r²SCAN+rVV10 predicts that Mg(OH)2 in Pmn2_1 has a ΔEf of -1.9 eV per atom. As measured, Mg(OH)2 (brucite, P-3m1) has a formation enthalpy of -925.5 kJ/mol (298 K).
r²SCAN+rVV10 predicts that PtSeS in Pnma has a net magnetization of 0.0 μB per atom.
GGA-PBE gives VIr8 in I4/mmm a volume per atom of 14 Å³/atom.
r²SCAN+rVV10 gives OsC3O3I3 in P-1 a ρ_calc of 4.50 g/cm3, an energy relative to competing phases of 55 meV/atom and a cohesive energy of 5.03 eV per atom.
r²SCAN+U predicts that Rb3TiF6 in I4/mmm has a volume per atom of 19 Å³/atom.
r²SCAN+U gives K2Ag4Cr3O12 in Cmcm a ρ_calc of 4.59 g/cm3 and an energy relative to competing phases of 16 meV/atom.
r²SCAN+rVV10 gives VMoO5F in Pm a calculated Eg of 2.2 eV.
r²SCAN predicts that ScRu4Si3 in I4/mmm has a ΔEf of -0.8 eV per atom.
r²SCAN with independent particles and HSE06's gap gives RbZn4P3 in P4/mmm (gap: HSE06, wavelength: 589, thickness: 500) a polarization-dependent absorption edge shift of 0.01 eV, an α at λ = 589 nm of 0.49 per μm, a maximum theoretical power conversion efficiency (PCE) of a solar absorber layer 500 nm thick of 11.9 % and an electronic contribution to the relative permittivity at the independent-particle level of 8.79.
r²SCAN+U predicts that In4VF7 in Cm has a volume per atom of 19 Å³/atom.
HSE06 gives SrCaSn in Pnma a calculated Eg of 0.7 eV.
GGA-PBE predicts that Tl2HfBr6 in P2_1/c (spin polarisation off) has a ρ_calc of 5.29 g/cm3 and a cohesive energy of 3.31 eV per atom.